First-principles data

| Crystal | Case | Theory | Highest occupied level of the slab (before the step, relative to vacuum) [eV] | Lowest unoccupied level of the slab (before the step, relative to vacuum) [eV] | Change in the cell's outward dipole (at the transition state, from the surface before the step) [e Å] |
|---|---|---|---|---|---|
| bare GaN(10-10) slab | etch step NF3(g) → 3 F (each on 1 Ga) + N (on 1 N), which frees N2 (NF3 breaking its N-F bond), simulation cell of 0.99 nm² | r2SCAN+rVV10 | -5.88 | -3.96 | 0.21 |